PBE0 predicts that Y2NAs in P3m1 (on the lattice of La2NAs) has a theoretical smallest direct gap of 2.099 eV.
DFT (PBE) predicts that Hf3VCN3 in I4mm, tetragonal (under biaxial strain of +0.5% in the (001) plane) (remark: doubtful) has a lattice constant a of 4.510 Å, a lattice constant c of 8.969 Å, a density of 11.66 g/cm³, a mean distance to the nearest neighbour of 2.187 Å, a shortest distance from V to its first shell of neighbours of 2.074 Å and a longest distance from V to its first shell of neighbours of 2.420 Å.
DFT (PBEsol) predicts that Cd5HgS3Te3 in P3m1, trigonal has a formation energy of -0.38 eV/atom.
DFT (PBEsol) gives Ba3SrTa2O9 in P-3m1 (-4.5% biaxial strain in the (0001) plane) an electron effective mass of 0.57 m_e.
rev-vdW-DF2 predicts that AlBP2 in C2/m, monoclinic (+2% [010] uniaxial strain) has a density of states within about 0.4 eV of the Fermi level of 0.082 states/eV per atom, an energy relative to the unstrained cell of 4.254 meV/atom and a uniaxial stress, positive in tension of 4.419 GPa.
PET-OMat-S (machine-learned potential) gives tungsten diarsenide in C2/m, monoclinic (under biaxial strain of -0.8% in the (010) plane) a volume of 17.2 Å³/atom.
DFT (PBEsol) predicts that Li3Ag3Sn2 in Pmm2, orthorhombic (under biaxial strain of -1% in the (001) plane) has a longest distance from Li to its first shell of neighbours of 2.968 Å and a strain normal to the (001) plane of 0.967 %.
SCAN gives IrCoNi2Si4 in Pm, monoclinic (+2.4% biaxial strain in (001), no Poisson relaxation) a theoretical band gap of 0.00 eV.
PET-OMat-S (machine-learned potential) gives TiBiRu2O6 in R3, rhombohedral a volume of 12.0 Å³/atom.
PET-OMat-S (machine-learned potential) predicts that Lu6ZnInC2 in P4/mmm, tetragonal (shear strain of +1.5% between the [001] and [110] directions) has an energy relative to the unstrained cell of 0.872 meV/atom and a shear stress of 0.879 GPa.
SevenNet-0+D3(BJ) (machine-learned potential) predicts that InScAl2O6 in P2_1/c, monoclinic (remark: without LO-TO splitting) has a highest zone-center phonon of 781 cm-1.
DFT (PBEsol) gives tetrairon mononitride in Pm-3m, cubic (remark: doubtful) a largest spin moment on one atom of 2.971 μB. Measurements on Fe4N (Pm-3m) find an ordered moment of 2.98 μB (fcc, for Fe, 300 K, one of two Fe sublattices).
DFT-LDA predicts that β-trisilicon tetranitride has a density of 3.222 g/cm³, a mean distance to the nearest neighbour of 1.728 Å, a lattice constant a of 7.590 Å, a lattice constant c of 2.898 Å and a mean distance from the Si site to its 4 nearest neighbours of 1.731 Å. In the lab, it shows a density of 3.2 g/cm³ (ceramic, hot-pressed, >95% Si3N4) and a = 7.608, c = 2.911 Å (hexagonal, 298 K, hexagonal form with the shorter c axis).
LAK gives RuTaO4 in P2_1/c, monoclinic (remark: doubtful) a density of states within about 0.4 eV of the Fermi level of 0.325 states/eV per atom and a spin polarisation near the Fermi level of -91.67 %.
r2SCAN meta-GGA gives an atomically thin sheet of scandium sesquitelluride (uniaxial strain of +2% parallel to the shortest primitive vector) a theoretical band gap of 0.97 eV.
PET-OMat-S (machine-learned potential) gives ZrHfGeN in R3m, rhombohedral (-3% [0001] uniaxial strain) an energy relative to the unstrained cell of 3.934 meV/atom and a uniaxial stress, positive in tension of -3.026 GPa.
DFT-LDA gives NbSn3S8 in Pm, monoclinic (remark: doubtful: it includes the strain energy of another functional's geometry) a formation energy of -0.64 eV/atom.
DFT (PBEsol) predicts that Ba2HfO4 in I4/mmm, tetragonal has a volume of 16.6 Å³/atom.
DFT (PBE) predicts that Cu2Co3Ni3 in P4mm, tetragonal has a density of states within about 0.2 eV of the Fermi level of 1.193 states/eV per atom, a spin polarisation near the Fermi level of -68.80 % and a largest spin moment on one atom of 1.778 μB.
HSE06 hybrid DFT predicts that ScCdInO4 in R3m has a theoretical band gap of 2.80 eV.
MACE-MPA-0 (machine-learned potential) gives ZnCd2S2Se in P3m1, trigonal a bulk modulus of 52 GPa.
SevenNet-l3i5 (machine-learned potential) predicts that MnVAsSb in P3m1, trigonal has a lowest optical phonon at the zone centre (negative if imaginary) of 129.4 cm⁻¹.
PBE+D3(BJ) predicts that indium(II) telluride in P-6m2, hexagonal (remark: without LO-TO splitting) has a highest zone-center phonon of 202 cm-1.
DFT (PBE) gives Cr2PAs in Pmn2_1, orthorhombic (+1% [010] uniaxial strain) (remark: doubtful) a density of states within about 0.2 eV of the Fermi level of 0.961 states/eV per atom.
PBE+D3(BJ) predicts that W2Sn2SSe7 in Pm, monoclinic has a mean distance from the Sn site to its 6 nearest neighbours of 2.709 Å.
optB88-vdW predicts that Hf5S7Se3 in P3m1, trigonal (remark: doubtful: it includes the strain energy of another functional's geometry) has a formation energy of -1.79 eV/atom.
DFT-LDA predicts that FeAlO3 in R32, rhombohedral (under 6 GPa pressure) has a theoretical smallest direct gap of 0.849 eV.
SevenNet-0 (machine-learned potential) gives Zn2Sc2O5 in P6_3/mmc, hexagonal a lowest optical phonon at the zone centre (negative if imaginary) of 37.78 cm⁻¹.
PBE+D3(BJ) predicts that Bi2Sb4Se2Te7 in C2/m, monoclinic (+1.6% [010] uniaxial strain) has a lattice constant a of 22.00 Å, a lattice constant b of 4.311 Å, a lattice constant c of 10.08 Å, a density of 6.988 g/cm³, a mean distance to the nearest neighbour of 3.007 Å and a shortest distance from Sb to its first shell of neighbours of 2.967 Å.
DFT (PBE) predicts that FeZn5O6 in Cm, monoclinic has a magnetic moment of 0.35 μB/atom.
DFT (PBEsol) gives Y2Sc5GaN8 in P4/mmm, tetragonal (under biaxial strain of +1% in the (001) plane) a lowest optical phonon at the zone centre (negative if imaginary) of -159.2 cm⁻¹.
DFT (PBEsol) predicts that Ga4AsSb2P in Pm (remark: doubtful: it includes the strain energy of another functional's geometry) has a formation energy of -0.19 eV/atom.